First-principles data

Calculations on hafnium diffusing by the vacancy mechanism in Zr [P6₃/mmc] (on Zr's site, paired with a vacancy of Zr) with optB86b-vdW on r²SCAN geometries (remark: the same calculation in r2SCAN missed its lab check on differences between solutes) yield an activation energy for diffusion including vacancy formation, thermal equilibrium vacancies of 2.91 eV and an E_a for diffusion at constant c_v of 0.74 eV.